Simulation summary

- Sc3BiO6 (R-3, rhombohedral), R3-ordered, unlike-pair fraction 12%: PBEsol formation energy -3.00 eV per atom
- SiPb (I-4m2, tetragonal): SevenNet-l3i5 (machine-learned potential) (remark: doubtful: the cell is unstable against strain in DFT) shear modulus (Hill average) 10.68 GPa, Young's modulus (Hill average) 29.95 GPa, elastic constant C11 67.40 GPa, elastic constant C12 49.77 GPa, elastic constant C13 27.58 GPa, elastic constant C33 116.6 GPa
- SrHg2As2 (P-3m1, trigonal): PBEsol formation energy -0.44 eV per atom
- MgZnO2 (P3m1), -2% uniaxial strain along [0001]: PET-OMat-S+D3(BJ) (machine-learned potential) volume 11.9 Å³ per atom